First-principles data

[HSE06@PBE] Mg2SSe in P3m1, no. 156: theoretical VBM–CBM gap = 3.68 eV
[r²SCAN] D023 Al3Hf(100) slab, film thickness 7.9 Å: WF = 4.36 eV
[PBE] PbAgPt in Imma, no. 74: density of states within about 0.4 eV of the Fermi energy = 0.555 states/eV per atom
[AM05] HgCdTe2 in P-4m2, no. 115 (remark: doubtful): G_H = 10.35 GPa, VRH Young's modulus = 28.50 GPa, polycrystalline Poisson's ratio ν (Hill average) = 0.377, polycrystalline longitudinal elastic wave velocity v_l = 2.786 km s⁻¹, S-wave velocity of the polycrystalline material = 1.237 km s⁻¹, Debye temperature Θ_D from the average sound velocity = 127.2 K